Simulation summary

Formula	Symmetry	Theory	Result
monoclinic MnV2S4 (manganese vanadium sulfide)	C2/m, no. 12	r2SCAN	effective hole mass along a direction tilted 12° from the normal to the a–b plane 0.62 mₑ; effective hole mass parallel to b 1.4 mₑ; m_h at 12° to [100] 1.6 mₑ
AuInSnS3	Cmcm	r2SCAN shifted to the HSE06 gap	refractive index n (λ → ∞) 3.16; high-frequency dielectric constant 9.98; refractive index n (λ = 589 nm) 3.99; double refraction at long wavelengths 0.183; birefringence Δn at 589 nm 0.166; photon energy hν at the 1 per micron onset of direct absorption 1.44 eV
trigonal Sr3ZnTa2O9 (strontium zinc tantalum oxide)	P-3m1, no. 164	r2SCAN with spin–orbit coupling	r2SCAN+SOC band gap 3.73 eV
rhombohedral Fr3AuS2 (francium gold sulfide)	R-3c, no. 167	r2SCAN+rVV10	V/N 41.2 Å³/atom
rhombohedral Ba-Sr-Pt-Al compound BaSrPtAl	R3m, no. 160	r2SCAN+rVV10	magnitude of C_Q(Sr) 4.94 MHz; Sr NQR frequency ν_NQR (highest line) 0.824 MHz; EFG V_zz (Al) 3.00 ×10²¹ V/m²; EFG asymmetry (Al) 0.00; magnitude of C_Q(Al) 10.6 MHz; Al NQR frequency ν_NQR (highest line) 3.19 MHz
CdI2-type HfSe2	-	r2SCAN+rVV10	ratio of bulk to shear moduli (K/G) 1.41; longitudinal sound velocity 3.05 km s⁻¹; speed of sound (transverse waves) 1.84 km s⁻¹; average acoustic velocity 2.03 km s⁻¹; Θ_D 206 K; minimum lattice contribution to the thermal conductivity 0.44 W/(m K)
orthorhombic ZnSbI	Cmcm, no. 63	HSE06	calculated E_g 1.20 eV
hexagonal Hf-Ti-Al compound Hf2TiAl3	P6_3/mmc, no. 194	r2SCAN	imaginary part of the interband dielectric function at 0.5 eV 61; imaginary part of the interband dielectric function at 0.75 eV 40; imaginary part of the interband dielectric function at 1 eV 44; imaginary part of the interband dielectric function at 1.25 eV 34; imaginary part of the interband dielectric function at 1.5 eV 28; imaginary part of the interband dielectric function at 2 eV 20